Compound, Space group, Case, Theory, Result
alpha-alumina, -, "hafnium atom occupying an aluminum lattice site complexed with a silicon atom occupying an aluminum lattice site, charge 0, C3 symmetry, atom: the defect's Si, with 3 O as neighbours", PBEsol at r²SCAN's lattice, highest single-atom vibrational wavenumber with all other atoms frozen 525 1/cm
β-gallium oxide, "C2/m, #12", "nitrogen atom occupying an oxygen lattice site complexed with a titanium atom occupying a gallium lattice site, charge 0, at a 3-fold site of O and a 6-fold site of Ga, Cs symmetry, atom: the defect's N, with 1 Ti and 2 Ga as neighbours", r²SCAN, highest single-atom vibrational wavenumber with all other atoms frozen 850 1/cm; single-atom vibrational frequency along the axis of intermediate stiffness with all other atoms frozen 719 1/cm; single-atom vibrational frequency in the softest direction with all other atoms frozen 349 1/cm